Calculated properties

Within r²SCAN, Hf4Ru7As6 (space group Im-3m, No. 229) is found to have a density of 11.68 g cm⁻³, an energy above the lowest-energy combination of other phases of -27 meV per atom, an E_coh of 5.81 eV per atom and a Fermi-level density of states of 0.47 per eV per atom.
Sc2NbB5 (space group Pmma) was studied in r²SCAN, where its density equals 4.75 g cm⁻³, its energy above the lowest-energy combination of other phases equals 23 meV per atom, its E_coh equals 6.56 eV per atom and its Fermi-level density of states equals 0.26 per eV per atom.
Mg4ZrN4 (space group P-1) was studied in r²SCAN, where its density equals 3.53 g cm⁻³, its energy above the lowest-energy combination of other phases equals 115 meV per atom and its E_coh equals 4.63 eV per atom.
Within r²SCAN, Ti6OsSi (space group Pm-3, No. 200) is found to have a density of 6.68 g cm⁻³, an energy above the lowest-energy combination of other phases of 94 meV per atom, an E_coh of 5.51 eV per atom and a Fermi-level density of states of 0.67 per eV per atom.
PZT 50/50 (Pb2ZrTiO6) (space group P4mm, No. 99) was studied in r²SCAN, where its density equals 7.82 g cm⁻³, its energy above the lowest-energy combination of other phases equals 21 meV per atom and its E_coh equals 5.93 eV per atom.
Within r²SCAN, Sc3C4 (space group P4/mcc) is found to have a density of 3.63 g cm⁻³, an energy above the lowest-energy combination of other phases of 30 meV per atom, an E_coh of 6.60 eV per atom and a Fermi-level density of states of 0.33 per eV per atom.
Ti2TaSb (space group P42/mmc) was studied in r²SCAN, where its density equals 9.21 g cm⁻³, its E_coh equals 5.28 eV per atom and its Fermi-level density of states equals 0.889 per eV per atom.
TiTa7 (space group Pm-3, No. 200) was studied in r²SCAN, where its density equals 14.96 g cm⁻³, its E_coh equals 7.53 eV per atom and its Fermi-level density of states equals 1.004 per eV per atom.
Tl2CaSiO4 (space group C2221) was studied in r2SCAN+rVV10, where its density equals 6.36 g cm⁻³, its energy above the lowest-energy combination of other phases equals 90 meV per atom and its E_coh equals 5.15 eV per atom.
Within r²SCAN, YNb3O6 (space group P6_322, No. 182) is found to have a density of 6.03 g cm⁻³ and an E_coh of 7.04 eV per atom.
Within r²SCAN, GaP (space group R3m) is found to have a density of 4.13 g cm⁻³, an energy above the lowest-energy combination of other phases of 6 meV per atom and an E_coh of 3.63 eV per atom. In the lab, GaP (F-43m) shows a density of 4.13 g/cm³ (theoretical density). In the lab, GaP (zincblende, F-43m) shows a cohesive energy of 3.65 eV per atom.
Y5Ir2Si (space group I4/mcm) was studied in r²SCAN, where its density equals 7.41 g cm⁻³, its energy above the lowest-energy combination of other phases equals 62 meV per atom, its E_coh equals 5.69 eV per atom and its Fermi-level density of states equals 0.88 per eV per atom.
YHF2 (space group Fm-3m, No. 225) was studied in r²SCAN, where its density equals 5.12 g cm⁻³, its energy above the lowest-energy combination of other phases equals 313 meV per atom and its E_coh equals 4.97 eV per atom.
MgAs2O6 (space group P-31m, No. 162) was studied in r²SCAN, where its density equals 5.01 g cm⁻³, its energy above the lowest-energy combination of other phases equals -49 meV per atom and its E_coh equals 4.49 eV per atom.
Within r2SCAN+U, YCuO2 (space group Pnnm, No. 58) is found to have a density of 5.77 g cm⁻³ and an energy above the lowest-energy combination of other phases of 144 meV per atom.
Within r²SCAN, VRe4N3 (space group P-6m2, No. 187) is found to have a density of 16.25 g cm⁻³, an energy above the lowest-energy combination of other phases of 10 meV per atom, an E_coh of 6.55 eV per atom and a Fermi-level density of states of 0.29 per eV per atom.
CaInO2 (space group P4/mmm, No. 123) was studied in r²SCAN, where its density equals 5.42 g cm⁻³, its E_coh equals 4.65 eV per atom and its Fermi-level density of states equals 0.196 per eV per atom.
Within r²SCAN, hafnium pentatelluride (HfTe5) (space group Cmcm, No. 63) is found to have a density of 6.39 g cm⁻³, an energy above the lowest-energy combination of other phases of -22 meV per atom, an E_coh of 3.48 eV per atom and a Fermi-level density of states of 0.03 per eV per atom. Experiment gives it a density of 6.806 g/cm³ (298 K, pycnometry).
Within r²SCAN, LaSm2Th4N7 (space group P1, No. 1) is found to have a density of 10.15 g cm⁻³, an energy above the lowest-energy combination of other phases of 8 meV per atom and a Fermi-level density of states of 0.33 per eV per atom.
KNaCaHgBiP (space group Pmc2_1, No. 26) was studied in r2SCAN+rVV10, where its density equals 5.54 g cm⁻³, its E_coh equals 2.48 eV per atom and its Fermi-level density of states equals 0.002 per eV per atom.
scandium monotelluride (ScTe) (space group P6_3/mmc, No. 194) was studied in r²SCAN, where its density equals 5.64 g cm⁻³, its energy above the lowest-energy combination of other phases equals 19 meV per atom, its E_coh equals 4.47 eV per atom and its Fermi-level density of states equals 0.59 per eV per atom. Experiment gives ScTe (hexagonal, P63/mmc) a density of 5.65 g/cm³ (298 K).
Within r²SCAN, Ni6SiO8 (space group Fm-3m, No. 225) is found to have a density of 6.01 g cm⁻³ and an E_coh of 5.21 eV per atom.
Within r2SCAN+rVV10, BiSb2As (space group Cm) is found to have a density of 7.24 g cm⁻³, an E_coh of 2.78 eV per atom and a Fermi-level density of states of 0.076 per eV per atom.
VOs3B8 (space group P63/mmc) was studied in r²SCAN, where its density equals 11.11 g cm⁻³, its energy above the lowest-energy combination of other phases equals -20 meV per atom, its E_coh equals 6.89 eV per atom and its Fermi-level density of states equals 0.17 per eV per atom.
Within r²SCAN, RuZnSn (space group Fdd2, No. 43) is found to have a density of 9.90 g cm⁻³, an energy above the lowest-energy combination of other phases of 61 meV per atom and an E_coh of 3.76 eV per atom.
Within r2SCAN+rVV10, Y3Au3Sb4 (space group I-43d, No. 220) is found to have a density of 9.31 g cm⁻³, an energy above the lowest-energy combination of other phases of -52 meV per atom and an E_coh of 4.50 eV per atom. In the lab, Y3Au3Sb4 (I-43d) shows a density of 9.35 g/cm³ (directly measured density).
KGeSb (space group R3m, No. 160) was studied in r2SCAN+rVV10, where its density equals 4.10 g cm⁻³, its energy above the lowest-energy combination of other phases equals 38 meV per atom and its E_coh equals 2.93 eV per atom.
indium monosulfide (InS) (space group R-3m, No. 166) was studied in r²SCAN, where its density equals 5.13 g cm⁻³, its energy above the lowest-energy combination of other phases equals 107 meV per atom and its E_coh equals 3.28 eV per atom. Experimentally, InS (Pnnm) has a density of 5.18 g/cm³.
Ag2ZnTiSe4 (space group I-42m) was studied in r²SCAN, where its density equals 5.34 g cm⁻³, its energy above the lowest-energy combination of other phases equals 76 meV per atom and its E_coh equals 3.42 eV per atom.
Within PBEsol, BaSr2Nb4O8Te (space group P2_1/m, No. 11) is found to have a density of 6.20 g cm⁻³ and an energy above the lowest-energy combination of other phases of 43 meV per atom.
Mo3B2 (space group P4/mbm) was studied in r²SCAN, where its density equals 9.04 g cm⁻³, its energy above the lowest-energy combination of other phases equals 19 meV per atom, its E_coh equals 6.24 eV per atom and its Fermi-level density of states equals 0.47 per eV per atom. In experiments on it, the density is 9.07 g/cm³ (tetragonal, theoretical density).
Within r²SCAN, CaTiTa3V2Co2Ru4Sb7 (space group R3m) is found to have a density of 8.89 g cm⁻³, an energy above the lowest-energy combination of other phases of 40 meV per atom, an E_coh of 5.09 eV per atom and a Fermi-level density of states of 0.00 per eV per atom.